First-principles data

At the LAK on r2SCAN geometries level, a Zn atom (bonded to 4 O; 3.58 Å from the defect) at an O vacancy holding one H (charge +1; as H on metal; the missing O was bonded to 2 In and 2 Zn; nearest metals Zn at 1.8 Å, In at 2.0 Å, In at 2.5 Å, Zn at 2.7 Å and In at 3.5 Å) in amorphous In-Ga-Zn-O (In:Ga:Zn = 2:1:3) (remark: such values missed their lab check; a learned potential made the glass) shows a ⁶⁷Zn quadrupole coupling constant (C_Q) of 21.4 MHz.